Task: estimate the r²SCAN result for Zn substituting for Pd (next to 2 Cu, 3 In and 7 Pd) in Pd4CuIn in C2/m (1 in 24).
Answer: substitution energy -0.39 eV

Q: What does LDA give for a substitutional Ta impurity at the Y site in Y₂RuNi in No. 123 (1 in 16) (remark: doubtful: it includes the strain energy of another functional's geometry)?
A: The substitution energy is 0.16 eV.

Q: What does r²SCAN give for a substitutional Ag impurity at the Pd site in Mg₅PdZn₂ in No. 69 (1 in 4)?
A: The substitution energy is 1.00 eV.

Q: What does SevenNet-0 (machine-learned potential) give for B substituting for P in SrPdP in I41md (1 in 10)?
A: The substitution energy is 1.89 eV.